Relaxed structures from a DFT study of a Si vacancy near the interface of SiO2 on the polar faces of 4H-SiC (model 4)

They can include metastable forms and reference structures, such as a clean host or a free molecule. Learned potentials proposed many of the starting structures, and made any amorphous part.

A periodic cell (C184H16O124Si235, charge -2), relaxed in HSE06:
559
Lattice="10.6704 11.089 0 -11.524 11.089 0 -0.2095 -0.4619 25.8273" pbc="T T T"
C -1.316 20.308 0.563
C 0.763 3.333 0.737
C -2.191 4.146 0.672
C -0.728 9.28 0.688
C -3.871 9.978 0.707
C 7.169 9.964 0.686
C -9.881 11.481 0.741
C -1.806 12.246 0.719
C 9.303 12.216 0.742
C -4.808 12.999 0.715
C 6.278 13.011 0.706
C -2.643 15.224 0.671
C 2.95 5.498 0.829
C 0.046 6.333 0.841
C -2.984 7.067 0.828
C 5.061 7.675 0.769
C -8.911 8.56 0.79
C -6.907 10.658 0.774
C 4.175 10.68 0.783
C 1.127 11.344 0.83
C 0.318 14.415 0.764
C -5.59 15.776 0.825
C 5.499 15.805 0.831
C 2.515 16.618 0.807
C -0.476 17.377 0.788
C -3.495 18.127 0.811
C -6.002 7.736 0.857
C -7.754 13.646 0.859
C 3.296 13.627 0.856
Si 3.551 8.767 1.168
Si -2.041 10.488 1.311
Si 8.903 10.46 1.275
Si -5.178 11.227 1.275
Si 5.858 11.225 1.278
Si -3.072 13.465 1.319
Si 8.018 13.476 1.314
Si 1.25 17.876 1.33
Si -1.771 18.614 1.323
Si 0.373 20.832 1.329
Si 0.343 1.614 1.365
Si 2.482 3.809 1.386
Si -0.468 4.614 1.371
Si -3.452 5.331 1.392
Si 4.649 5.972 1.359
Si 1.803 6.873 1.438
Si -1.239 7.576 1.378
Si 6.718 8.241 1.375
Si -4.287 8.263 1.401
Si -8.17 11.92 1.403
Si 2.87 11.856 1.404
Si -0.103 12.623 1.392
Si 2.029 14.891 1.379
Si -0.931 15.657 1.366
Si -3.903 16.396 1.393
Si 4.221 17.095 1.382
Si -7.244 8.964 1.54
Si -6.077 14.13 1.536
Si 4.989 14.131 1.527
C 0.259 10.225 1.577
C 0.696 9.801 3.052
C 3.748 8.966 3.198
C -2.221 10.474 3.222
C 8.902 10.462 3.197
C -5.185 11.219 3.217
C 5.913 11.213 3.207
C -3.065 13.447 3.234
C 8.032 13.441 3.226
C 1.227 17.881 3.241
C -1.775 18.621 3.231
C 0.359 20.813 3.232
C 0.354 1.598 3.253
C 2.484 3.801 3.283
C -0.502 4.557 3.264
C -3.477 5.299 3.282
C 4.642 6.005 3.265
C 1.645 6.752 3.318
C -1.328 7.531 3.273
C -4.322 8.259 3.29
C 6.746 8.26 3.26
C -8.177 11.929 3.289
C 2.902 11.932 3.287
C -0.09 12.712 3.27
C 2.053 14.903 3.279
C -0.935 15.66 3.26
C -3.912 16.387 3.28
C 4.223 17.106 3.283
C -7.291 8.983 3.373
C -6.055 14.146 3.371
C 5.036 14.146 3.363
Si 5.019 7.764 3.844
Si 2.034 8.529 3.768
Si 7.181 9.982 3.843
Si 4.19 10.677 3.823
Si 9.31 12.194 3.846
Si 0.776 3.326 3.882
Si -2.201 4.063 3.881
Si 2.922 5.536 3.889
Si -0.057 6.287 3.885
Si -3.031 7.031 3.888
Si -6.009 7.74 3.924
Si -0.928 9.272 3.854
Si -3.903 9.991 3.865
Si -6.871 10.726 3.907
Si -9.891 11.451 3.876
Si 1.176 11.452 3.853
Si -1.785 12.193 3.857
Si -4.749 12.923 3.896
Si 6.337 12.913 3.885
Si 3.316 13.647 3.912
Si -7.771 13.659 3.924
Si 0.341 14.419 3.879
Si -2.631 15.156 3.884
Si -5.613 15.891 3.915
Si 5.493 15.883 3.915
Si 2.498 16.627 3.874
Si -0.494 17.387 3.856
Si -3.49 18.124 3.868
Si 1.644 19.587 3.894
Si -1.353 20.331 3.857
C 5.048 7.762 5.75
C 2.04 8.526 5.718
C 7.19 9.983 5.747
C 4.206 10.709 5.742
C 9.315 12.192 5.749
C 0.777 3.319 5.77
C -2.202 4.055 5.774
C 2.927 5.535 5.774
C -0.073 6.28 5.776
C -3.05 7.019 5.78
C -6.028 7.753 5.801
C -0.924 9.25 5.757
C -3.91 9.986 5.769
C -6.88 10.723 5.791
C -9.887 11.454 5.766
C 1.201 11.454 5.756
C -1.786 12.198 5.763
C -4.752 12.927 5.789
C 6.343 12.923 5.777
C -7.755 13.664 5.8
C 3.338 13.663 5.79
C 0.348 14.416 5.769
C -2.628 15.149 5.774
C -5.608 15.888 5.792
C 5.492 15.886 5.794
C 2.496 16.632 5.764
C -0.495 17.378 5.753
C -3.484 18.114 5.762
C 1.638 19.592 5.777
C -1.35 20.334 5.752
Si 2.059 2.095 6.399
Si -0.925 2.824 6.399
Si 4.204 4.309 6.397
Si 1.213 5.049 6.382
Si -1.773 5.782 6.396
Si -4.754 6.521 6.413
Si 6.323 6.535 6.386
Si 3.332 7.285 6.354
Si 0.357 8.018 6.372
Si -2.626 8.752 6.387
Si 8.463 8.751 6.378
Si -5.603 9.486 6.414
Si 5.479 9.484 6.378
Si -8.595 10.229 6.396
Si 2.493 10.226 6.365
Si -0.5 10.97 6.384
Si 10.597 10.968 6.383
Si -3.476 11.699 6.413
Si 7.616 11.695 6.397
Si -6.459 12.44 6.419
Si 4.629 12.423 6.389
Si 1.627 13.179 6.387
Si -1.352 13.915 6.401
Si 6.769 14.647 6.409
Si -4.327 14.656 6.412
Si 3.776 15.391 6.389
Si 0.784 16.137 6.378
Si -2.204 16.877 6.383
Si 2.926 18.353 6.395
Si -0.072 19.1 6.388
C -0.066 -0.115 8.28
C 2.066 2.103 8.286
C -0.92 2.821 8.306
C -3.896 3.561 8.31
C 4.212 4.3 8.277
C 1.216 5.043 8.268
C -1.777 5.779 8.289
C -4.768 6.521 8.301
C 6.324 6.527 8.282
C -7.744 7.263 8.284
C 3.345 7.27 8.26
C 0.358 8.011 8.278
C -2.63 8.748 8.286
C 8.466 8.749 8.276
C -5.605 9.485 8.316
C 5.49 9.486 8.292
C -8.592 10.23 8.288
C 2.503 10.231 8.271
C -0.494 10.976 8.284
C -3.477 11.7 8.314
C 7.62 11.698 8.3
C -6.455 12.434 8.315
C 4.639 12.429 8.296
C 1.637 13.192 8.279
C -1.348 13.913 8.309
C -4.323 14.654 8.312
C 3.784 15.389 8.272
C 0.789 16.136 8.265
C -2.204 16.872 8.278
C -0.07 19.1 8.284
Si -1.352 1.096 8.933
Si 0.786 3.335 8.914
Si -2.188 4.059 8.933
Si -5.187 4.789 8.908
Si 2.928 5.534 8.867
Si -0.063 6.274 8.878
Si -3.061 7.016 8.891
Si -6.043 7.761 8.92
Si 5.046 7.766 8.9
Si -9.021 8.499 8.89
Si 2.074 8.504 8.879
Si -0.922 9.253 8.888
Si -3.895 9.979 8.938
Si 7.196 9.978 8.923
Si -6.888 10.71 8.939
Si 4.204 10.707 8.922
Si -9.875 11.47 8.889
Si 1.223 11.469 8.882
Si -1.776 12.186 8.938
Si -4.75 12.932 8.942
Si 6.342 12.927 8.931
Si -7.742 13.672 8.895
Si 3.353 13.666 8.884
Si 0.359 14.423 8.911
Si -2.614 15.151 8.931
Si -5.615 15.885 8.903
Si 2.502 16.615 8.876
Si -0.492 17.36 8.88
Si -3.494 18.107 8.879
Si -1.353 20.342 8.887
C 2.935 5.516 10.739
C 2.508 16.6 10.745
C -1.355 1.091 10.843
C 0.788 3.341 10.812
C -2.179 4.064 10.84
C -5.19 4.784 10.795
C -0.055 6.271 10.755
C -3.065 7.014 10.763
C -6.045 7.764 10.818
C 5.049 7.766 10.804
C -9.019 8.495 10.769
C 2.078 8.497 10.764
C -0.917 9.258 10.771
C -3.892 9.981 10.844
C 7.203 9.981 10.832
C -6.888 10.704 10.849
C 4.208 10.704 10.838
C -9.865 11.482 10.761
C 1.232 11.482 10.758
C -1.781 12.182 10.848
C -4.748 12.934 10.842
C 6.349 12.932 10.834
C -7.736 13.665 10.767
C 3.362 13.663 10.761
C 0.361 14.43 10.812
C -2.606 15.155 10.839
C -5.618 15.877 10.792
C -0.483 17.358 10.755
C -3.495 18.103 10.752
C -1.345 20.347 10.768
Si 1.664 6.751 11.342
Si -1.339 7.514 11.319
Si -10.292 9.755 11.347
Si 0.807 9.757 11.348
Si 1.236 17.836 11.344
Si -1.769 18.602 11.314
Si 0.363 1.607 11.402
Si 2.521 3.79 11.405
Si -3.488 5.288 11.412
Si -6.476 6.025 11.389
Si 4.62 6.029 11.384
Si -4.324 8.252 11.429
Si 6.768 8.253 11.417
Si -8.159 11.97 11.429
Si 2.937 11.968 11.424
Si -0.062 12.696 11.404
Si -6.058 14.15 11.439
Si 5.039 14.147 11.436
Si 2.094 14.873 11.407
Si -3.916 16.379 11.406
Si -2.616 2.346 11.483
Si -0.473 4.586 11.488
Si -7.341 8.975 11.479
Si 3.755 8.977 11.471
Si -2.186 10.446 11.514
Si 8.908 10.446 11.508
Si -5.175 11.209 11.479
Si 5.92 11.208 11.47
Si -3.043 13.436 11.486
Si -0.9 15.672 11.489
C -1.343 7.511 13.136
C -1.773 18.599 13.131
C 1.704 6.695 13.185
C -10.247 9.804 13.188
C 0.851 9.806 13.191
C 1.275 17.781 13.186
C 0.352 1.612 13.26
C 2.642 3.663 13.307
C -3.524 5.275 13.298
C -6.494 6.028 13.261
C 4.601 6.031 13.258
C -4.315 8.244 13.32
C 6.778 8.245 13.31
C -8.117 12.126 13.348
C 2.979 12.126 13.347
C -0.076 12.701 13.263
C 2.214 14.748 13.311
C -3.953 16.365 13.29
C -2.628 2.361 13.409
C -5.175 11.21 13.381
C 5.924 11.212 13.372
C -3.059 13.45 13.41
C -6.217 14.1 13.358
C 4.881 14.099 13.355
C -0.439 4.612 13.493
C -7.365 8.974 13.455
C 3.734 8.978 13.452
C -2.174 10.412 13.541
C 8.923 10.413 13.536
C -0.868 15.699 13.496
Si -2.99 7.015 13.817
Si -9.851 11.511 13.85
C -7.745 13.666 13.77
C 3.353 13.663 13.771
Si -3.423 18.105 13.805
Si 0.867 3.284 13.947
Si -5.279 4.773 13.883
Si 2.936 5.458 13.867
Si 0.008 6.482 13.919
Si -6.007 7.706 13.92
Si 5.088 7.709 13.918
Si 1.904 8.427 13.911
Si -0.742 9.105 13.926
Si 1.244 11.512 13.859
Si -5.708 15.865 13.88
Si 2.51 16.545 13.863
Si -0.422 17.569 13.917
Si 1.475 19.513 13.911
Si -1.171 20.193 13.921
Si -1.312 1.107 13.992
Si -2.222 4.118 14.016
Si 7.138 9.938 14.049
Si -6.907 10.753 13.971
Si 4.192 10.757 13.966
Si -1.743 12.196 13.991
Si -4.792 12.95 14.002
Si 6.308 12.952 13.995
Si 0.437 14.37 13.957
Si -2.655 15.206 14.012
Si -3.959 9.938 14.059
H -7.765 13.682 14.861
H 3.336 13.678 14.862
C 0.388 8.014 15.133
C -0.044 19.103 15.129
O -2.641 6.979 15.428
O -3.086 18.073 15.417
O -5.438 4.897 15.513
O 2.81 5.423 15.501
O -5.723 7.498 15.533
O 5.364 7.501 15.534
O -10.018 11.529 15.496
O 1.068 11.532 15.507
O -5.868 15.989 15.508
O 2.392 16.516 15.496
O -1.028 1.206 15.624
O 0.894 3.014 15.589
O -2.461 4.362 15.645
O -6.848 10.654 15.615
O 4.258 10.675 15.61
O -1.472 12.294 15.623
O -4.595 12.999 15.632
O 6.509 13.015 15.624
O 0.454 14.098 15.602
O -2.907 15.45 15.637
O -4.334 9.861 15.688
O 6.765 9.859 15.678
Si 0.485 1.533 16.153
H 0.391 8.068 16.214
Si 0.036 12.617 16.167
H -0.042 19.161 16.21
Si -2.623 5.753 16.491
Si -5.482 6.203 16.489
Si 5.605 6.203 16.488
Si -3.065 16.845 16.476
Si -5.648 10.201 16.615
Si 5.459 10.219 16.607
Si 2.896 5.476 17.111
Si 2.481 16.576 17.103
Si -4.798 12.928 17.229
Si 6.326 12.941 17.223
O -4.048 6.024 17.276
O -4.482 17.116 17.273
O -1.316 5.758 17.434
O -1.741 16.854 17.392
O 1.44 6.065 17.538
O -6.789 6.268 17.451
O 4.3 6.256 17.452
O 1.024 17.168 17.523
O -5.284 11.441 17.573
O 5.851 11.451 17.562
O -5.986 13.961 17.562
O 5.128 13.955 17.575
O 0.612 1.45 17.738
O -6.204 9.177 17.764
O 4.889 9.212 17.764
O 0.114 12.519 17.756
O 3.209 4.095 17.898
O 2.801 15.196 17.883
O -3.513 13.1 18.212
O 7.628 13.119 18.184
Si -0.441 17.299 18.225
Si -0.014 6.21 18.267
O -0.312 7.771 18.594
Si -7.036 14.512 18.648
Si 4.073 14.525 18.648
O -0.742 18.858 18.563
O -0.976 21.474 19.12
Si 0.296 0.874 19.206
O -0.578 10.366 19.18
Si -0.188 11.951 19.236
Si -6.438 9.555 19.339
Si 4.594 9.637 19.317
O -7.471 10.788 19.538
O 3.51 10.83 19.459
O -7.721 13.332 19.461
O 3.346 13.378 19.468
O -0.384 16.332 19.54
O 0.062 5.27 19.601
Si -0.41 20.043 19.611
Si -2.546 1.977 19.744
Si 0.01 8.94 19.666
O -6.122 15.397 19.671
O 5.002 15.402 19.666
O -0.923 1.79 19.775
O -9.479 8.991 19.758
O 1.61 9.012 19.797
O -1.429 12.828 19.819
Si -3.047 13.035 19.781
O -5.009 9.813 20.002
O 5.951 10.037 20.039
O -9.869 12 20.089
O 1.173 12.054 20.106
O 2.277 6.476 20.234
O -7.046 8.308 20.185
O 4.056 8.364 20.165
Si -8.251 12.031 20.204
Si 2.792 12.074 20.191
O 1.822 17.528 20.235
O -3.136 3.377 20.353
O -3.608 14.451 20.38
Si -8.549 7.988 20.625
Si 2.57 8.021 20.64
O -3.639 11.833 20.707
O 7.602 11.843 20.675
Si 1.12 5.476 20.797
Si 6.058 14.981 20.842
Si 0.637 16.538 20.763
O 8.267 9.246 20.869
Si -5.076 14.992 20.859
O -0.473 8.452 21.127
Si -4.007 10.316 21.14
Si 7.118 10.354 21.065
O -0.93 19.598 21.076
O -2.713 9.378 21.17
O 1.846 4.163 21.414
O 1.319 15.229 21.422
O -5.717 13.72 21.609
O 5.432 13.681 21.564
O -2.508 6.785 21.748
O 3.246 12.207 21.747
O -2.926 17.851 21.74
O -7.837 12.167 21.77
O -4.958 16.261 21.846
Si -2.356 19.362 21.784
O -4.499 5.145 21.85
Si -1.85 8.253 21.937
O -0.063 17.286 22.012
O 0.477 6.194 22.095
O -8.934 8.172 22.201
O 2.244 8.194 22.224
Si -6.92 13.241 22.549
Si 4.183 13.29 22.494
O -4.623 10.072 22.619
O 6.699 10.12 22.607
Si -3.588 6.121 22.762
O 3.419 14.676 22.831
Si -4.032 17.224 22.755
Si 2.468 4.356 22.923
Si 2.008 15.419 22.9
O -7.741 14.554 22.995
Si 0.934 18.102 23.025
Si 1.513 7.014 23.082
O 2.721 5.922 23.302
O 6.644 7.427 23.349
O 2.104 16.994 23.332
O -4.455 7.389 23.377
O -2.316 19.698 23.379
O -1.754 8.391 23.556
Si 6.301 9.012 23.734
Si -4.863 8.946 23.774
O -2.859 5.181 23.902
O 4.72 9.244 23.904
O -6.265 12.623 23.896
O 4.783 12.696 23.877
O -3.312 16.279 23.898
O -6.47 9.008 23.994
O 1.012 1.448 24.146
O -0.973 3.257 24.118
O 1.459 3.946 24.084
O 0.074 9.965 24.075
O -11.11 10.082 24.099
O -3.833 13.645 24.081
O 7.232 13.659 24.087
O -1.365 14.441 24.129
O 1.158 14.827 24.1
O -8.55 10.742 24.18
O 2.533 10.842 24.209
O 0.415 12.423 24.242
O -0.109 18.576 24.163
O 0.55 7.438 24.291
Si -1.154 19.794 24.521
Si -2.435 3.748 24.611
Si -2.858 14.849 24.61
Si 0.478 2.863 24.722
Si -0.549 8.611 24.661
Si -10.044 11.106 24.718
Si 1.021 11.028 24.799
Si 0.036 13.896 24.76
Si -7.634 9.619 24.921
Si 3.538 9.752 24.894
Si -5.216 13.36 24.894
Si 5.844 13.388 24.89
O -4.06 9.457 25.077
O 7.095 9.453 25.075
O -8.656 8.334 25.243
O -5.759 14.908 25.248
O 5.313 14.94 25.253
O 2.707 8.443 25.361
H -2.029 11.81 25.45
H 4.882 7.128 25.504
H 9.102 11.766 25.471
H 2.332 16.159 25.544
H -0.687 16.895 25.522
H -3.74 17.649 25.549
H 2.717 5.103 25.569
H -0.154 5.873 25.576
H -3.225 6.604 25.564
H -6.28 7.287 25.593
H -7.895 13.201 25.595
H 3.158 13.178 25.591
